DFT results

Q: What does ωB97X-D3(BJ) give for gaseous W(O)H⁺ (triplet, cation of: hydridooxotungsten)?
A: The zero-point vibrational energy (ZPVE) is 0.246 eV.

Q: What does RPA+rSE@PBEsol//r²SCAN+rVV10 give for AlMe3 adsorbed on α-cristobalite SiO2(101) with 4.9 Cl per nm² (molecular adsorption, coverage 0.61 nm⁻²) (remark: not checked against measurements; counts from the monomer, though the vapour can be largely dimers; at best metastable, as a reacted form is lower in r2SCAN+rVV10)?
A: The adsorption energy, negative when adsorption is favourable is -0.40 eV.